Compound; Space group; Case; Theory; Remark; Result
MgZrNi2; -; (110) film, about 9 Å thick, with Al for the outermost Mg; GGA-PBEsol; -; E_vac − E_F 3.90 eV
orthorhombic BaMgO2; Pnma; -; r²SCAN; without LO-TO splitting; maximum zone-center phonon frequency (no LO-TO splitting) 689 cm⁻¹
hexagonal Hf4SnC2Bi; P-6m2; -; r²SCAN+SOC; doubtful; N(E) within ~0.4 eV of E_F 0.376 states/eV per atom
tetragonal Ba2Zn3GaSn4; P-4m2; -; HSE; -; theoretical band gap 0.00 eV
orthorhombic Ba3CaTe2Se2; Cmmm; -; GGA-PBEsol; doubtful; effective mass of electrons 0.36 m_e
monoclinic Ta4Mo3(100) surface; C2/m; 5.1 Å film; HSE; -; theoretical band gap 0.00 eV
Mg8MnNi15; R-3m; -; GGA-PBEsol; -; "N(E) within ~0.4 eV of E_F 0.868 states/eV per atom; maximum atom-resolved spin moment 2.720 μ_B"
Sc5Si2Sb; Fmmm; neutral Si-on-Sb antisite, 32-atom cell; GGA-PBEsol; -; N(E) within ~0.4 eV of E_F 1.215 states/eV per atom
LaHO2; P21/m; -; MACE-MPA-0+D3(BJ) (machine-learned potential); -; formation energy per atom -2.83 eV/atom
monoclinic IrPTe(001) surface; P2_1/c; 9.1 Å film; HSE; -; theoretical band gap 0.47 eV
trigonal PtSeTe; P-3m1; neutral platinum vacancy defect (next to 6 Te), 36-atom cell; LDA; -; N(E) within ~0.4 eV of E_F 0.412 states/eV per atom
MnGa2O4; C2/m; (010) surface, 7.5 Å film; r²SCAN+rVV10; "not the ground state; doubtful: it includes the strain energy of another functional's geometry"; specific surface energy 1.55 J/m2
YCuP; -; (11-20)-oriented film, about 8 Å thick (on the ordered crystal's own axes), with Au for the outermost Cu; r²SCAN; -; N(E) within ~0.2 eV of E_F 0.314 states/eV per atom
orthorhombic Li4CuNBr2(100) surface; Immm; 3.6 Å film; r²SCAN; -; VBM depth below vacuum 4.60 eV
cubic Fr2ScAgCl6(110) surface; Fm-3m; 7.3 Å film; GGA-PBEsol; -; CBM depth below vacuum 3.33 eV
tetragonal Hg3SeTe2(100) surface; I-4m2; 9.1 Å film; PBEsol+D3; doubtful: it includes the strain energy of another functional's geometry; specific surface energy 0.29 J/m2
tetragonal SrAu2Ag2(100) surface; I4/mmm; 6.2 Å film; GGA-PBEsol; doubtful; N(E) within ~0.2 eV of E_F 0.383 states/eV per atom
L12 PtNi3; Pm-3m; (311) surface, 6.5 Å film; WC; doubtful; magnetic moment per atom 0.65 μB/atom
monoclinic Cs2AgCl7; C2/m; neutral chlorine vacancy defect (2-fold site), 30-atom cell; r²SCAN; -; "average nearest-neighbor outward relaxation at the defect site 0.383 Å; maximum host-atom displacement 0.383 Å"
tetragonal Ti2NbSb(110) surface; P4/mmm; 7.3 Å film; GGA-PBEsol; -; specific surface energy 1.56 J/m2
ScInCrF6; C2; (100) surface, 11.6 Å film; PBEsol+DMFT; -; "maximum PM-phase persistent d-shell moment 3.920 μ_B; largest equal-time local magnetic moment of any d shell 3.951 μ_B"
monoclinic BaCuBiTe3(010) surface; P2_1/m; 8.8 Å film; PET-OMat-S+D3(BJ) (machine-learned potential); -; specific surface energy 0.48 J/m2
tetragonal NbRhNi2; P4/mmm; -; r²SCAN; -; "lattice parameter a 3.695 Å; cell parameter along the c axis 3.781 Å; theoretical density 10.07 g/cm³; average nearest-neighbor distance 2.613 Å; average distance between Nb and its 12 nearest neighbours 2.633 Å"
trigonal Pd2SbTe3; P-3; niobium-for-antimony substitution, 1 in 6; MS-PBEl; -; N(E) within ~0.4 eV of E_F 0.511 states/eV per atom
rhombohedral Cd3Zn2S2Se3(11-20) surface; R3m; 6.1 Å film; HSEsol; doubtful: it includes the strain energy of another functional's geometry; specific surface energy 0.40 J/m2
hexagonal Zr2Sn(11-20) surface; P6_3/mmc; 10.0 Å film; r²SCAN; -; "average nearest-neighbor distance 2.958 Å; slab thickness between the outermost nuclei 8.103 Å; shortest interatomic contact 2.926 Å"
In4S3Se3; Cm; -; r²SCAN; -; "lattice parameter a 13.42 Å; unit-cell edge length b 4.071 Å; cell parameter along the c axis 11.49 Å"
cubic PtBiSe(001) surface; P2_13; 6.4 Å film; HISS; doubtful: it includes the strain energy of another functional's geometry; specific surface energy 0.44 J/m2
trigonal Ga2SeS; P-3m1; 2D sheet, 2 layers; r²SCAN+D3(BJ); -; theoretical band gap 2.24 eV
tetragonal NiAu8; I4/mmm; -; EAM (force field); -; B_0 168 GPa
orthorhombic Y2IrNi(010) surface; Amm2; 3.9 Å film; GGA-PBEsol; -; E_vac − E_F 2.93 eV
Pt2AgB; R3m; (11-20) surface, 7.6 Å film; r²SCAN; -; E_vac − E_F 5.07 eV